First-principles data

| Formula | Symmetry | Functional | Bandgap of the input band structure (HSE06 with SOC) [eV] |
|---|---|---|---|
| ordered Ge₀.₁₂₅Si₀.₈₇₅O₂ | Immm, no. 71 | r2SCAN's bands fitted to HSE06's (with spin-orbit coupling) | 6.73 |
| Zn3SeS2 | Fdd2 | r2SCAN's bands fitted to HSE06's (with spin-orbit coupling) | 2.98 |
| Sb₂Se₃ | Pnma, no. 62 | r2SCAN's bands fitted to HSE06's (with spin-orbit coupling) | 1.24 |
| BiSc(BO₃)₂ | R3̄, no. 148 | r2SCAN's bands fitted to HSE06's (with spin-orbit coupling) | 4.28 |
| ScVO₂(SO₃)₂ | P2₁/c, no. 14 | r2SCAN's bands fitted to HSE06's (with spin-orbit coupling) | 3.55 |
| Sr₃P₄ | Fdd2, no. 43 | r2SCAN's bands fitted to HSE06's (with spin-orbit coupling) | 1.52 |
| zinc blende BeSe | - | r2SCAN's bands fitted to HSE06's (with spin-orbit coupling) | 3.32 |